Simulation summary

DFT-PBEsol gives Ta3Ti3N4 [P4mm] an elastic constant C33 of 369.0 GPa, an elastic constant C44 of 96.01 GPa, a Poisson's ratio (Hill average) of 0.295, a longitudinal speed of sound in a polycrystal of 6.416 km/s, a transverse speed of sound in a polycrystal of 3.461 km/s and an elastic Debye temperature of 508.4 K.
PET-OMat-S (machine-learned potential) gives CuGdO2 [P6_3/mmc, hexagonal] (pressurized to 1.5 GPa) a lowest optical phonon at the zone centre (negative if imaginary) of 40.27 cm⁻¹.
GFN1-xTB (tight binding) predicts that 2H-carborundum [P6_3mc, hexagonal] ([11-20], [1-100] shear strain component = +6.75%) has a calculated smallest direct gap of 3.994 eV. Measurements on unstrained SiC (3C, F-43m) find a smallest direct gap of 6.0 eV (298 K).
PET-OMat-S (machine-learned potential) predicts that Na2TlBiBr6 [R3] has a bulk modulus of 15 GPa.
DFT-PBEsol predicts that Ag3TeF [R3] has a mean electron mass of 0.83 m_e.
PBEsol on HSE06 bands+SOC predicts that Al2RuTi [F-43m, cubic] has an electron mobility at 300 K (mean over directions) of 224.7 cm²/(V s) and a hole mobility at 300 K (mean over directions) of 135.7 cm²/(V s).
DFT-r2SCAN predicts that SnRh3 [P6_3/mmc, hexagonal] has a resistivity from phonons at 300 K (in the basal plane) of 43.84 μΩ cm, a resistivity from phonons at 300 K (along c) of 21.23 μΩ cm, an electron-phonon coupling constant λ of 0.571 and an electrons' mean free path at 300 K of 4.292 nm.
AM05 gives dinickel boride [C2/m, monoclinic] (remark: doubtful: it includes the strain energy of another functional's geometry) an energy of formation of -0.3 eV/atom. In experiments on Ni2B (tetragonal, I4/mcm), the formation enthalpy is -63.8 kJ/mol (298 K).
r2SCAN+D3(BJ) predicts that SnKFI2 [P2_1/m, monoclinic] has an energy of formation of -1.7 eV/atom.
DFT-HSE06 predicts that Al2C [P-3m1] has a density of states within about 0.2 eV of the Fermi level of 0.281 states/eV per atom.
DFT (LDA) gives NbLaCa2O6 [R3, rhombohedral] a hole mass (harmonic mean over directions) of 2.545 m_e.
DFT-PBEsol gives Mg2TeSe [Pmc2_1, orthorhombic] a highest zone-centre vibration of the computed cell of 293.8 cm⁻¹ and an energy of mixing from MgTe and MgSe in the P63mc structure of 10.47 meV/atom.
PET-OMAD-S (machine-learned potential) gives VWN [P2/m, monoclinic] (remark: without LO-TO splitting) a top optical phonon of 696 cm-1.
GW (G0W0@LDA) gives K3PS3 [R3m] a calculated smallest direct gap of 4.550 eV.
DFT-r2SCAN predicts that AlTiSr2O6 [Fm-3m, cubic] has an energy of formation of -3.2 eV/atom.
DFT-PBEsol predicts that NaCu3O2 [P-3m1] (remark: doubtful: two programs disagree under PBEsol) has an energy of formation of -0.6 eV/atom.
WC predicts that CaYIr4 [F-43m] (+3% biaxial strain in the (001) plane) has a calculated band gap of 0.0 eV.
SOGGA gives CuRu2 [I4/mmm, tetragonal] a calculated band gap of 0.0 eV.
DFT-HSE06 gives AlInSe2 [P-1, triclinic] a hole mass (harmonic mean over directions) of 0.380 m_e.
DFT-r2SCAN gives ZnAu2Ni [Pmmm, orthorhombic] a volume of 15 Å³/atom.
DFT-PBEsol predicts that CdAgNaGeSe4 [I-4, tetragonal] (-0.5% [100] uniaxial strain) has a lowest optical phonon at the zone centre (negative if imaginary) of 19.35 cm⁻¹.
DFT-PBEsol predicts that NbCuNi6 [Cmmm] (-3% biaxial strain in the (001) plane) has a lowest optical phonon at the zone centre (negative if imaginary) of 112.4 cm⁻¹.
HLE17 predicts that MoSrF6 [P312, trigonal] (+1.6% (11-20) biaxial strain) has a largest spin moment on one atom of 1.790 μB.
PET-MAD-S 1.6 (machine-learned potential) gives AgLuSSe [R-3m, rhombohedral] (+1.5% (11-20) biaxial strain) an energy relative to the unstrained cell of 1.733 meV/atom and a mean in-plane stress, positive in tension of 0.840 GPa.